Calculated properties

r2SCAN molecular dynamics predicts that the recoil ejection of Si from the surface of bare Si(100), with buckled dimers (p(2×2)) (kick 25° from the outward normal at a random open azimuth to the Si atom, which has 3 Si-Si bonds to the surface and is outermost, 1.18 nm² cell at 0 K) (remark: not checked against measurements) has an outward kinetic energy left to the Si once it has escaped (estimated after a recoil of 9.555 eV) of 0.23 eV and an outward kinetic energy left to the Si once it has escaped (estimated after a recoil of 10.12 eV) of 0.95 eV.